{"compound": "O interstitial near the SiO₂/Si₃N₄ interface", "system": "distance to interface 1 = 0.5 Å, in a-Si₃N₄, CN(Si) = 2 at q = +1, CN(Si) = 2 at q = -2", "method": "TASK", "remark": "one site in one model; the defect moves or rebonds away from this site; its depth differs with its charge; the same calculation in HSE06 missed its lab check", "(-1/-2) charge transition level above the a-Si₃N₄ VBM [eV]": 1.55}